DFT results

PBEsol at r2SCAN's lattice predicts that a phosphorus antisite on the indium site ($\mathrm{P_{In}}$) in zinc-blende indium phosphide (F$\bar{4}$3m) (charge +2, Td symmetry) (remark: further local modes may be missing) has a mean separation of the defect's phosphorus atom from 4 neighbouring phosphorus atoms in a cell of 64 lattice sites sampled at one k-point of 2.273 Å.